DFT results

crystal, symmetry, method, remark, bulk modulus [GPa]
BaMnRhP2, I-4m2, r²SCAN, -, 93
BaCa2Au2, Cmc21, GGA-PBEsol, -, 36
FrKI2, R-3m, GGA-PBEsol, -, 11
Ag2CuAl2, Imm2, GGA-PBEsol, -, 115
RbNaCuP, P21/m, r²SCAN, -, 19
TiNiGe, P-62m, HSE, -, 174
La2Rh2Au, P2/m, GGA-PBEsol, -, 91
Ag5AuIn4Sb4, P-1, SevenNet-l3i5 (machine-learned potential), -, 49
Ti4Co5Ir3, Pm, MACE-MPA-0 (machine-learned potential), doubtful: it relaxed to a cell whose proportions differ from the given one's by over 8%, 204
LiLuSe2, R-3m, PET-MAD-S 1.6 (machine-learned potential), -, 45
Fe3RhCo2, P4/mmm, PET-OMat-S (machine-learned potential), -, 173
Ir10CoNi, Cm, PET-OMat-S (machine-learned potential), -, 301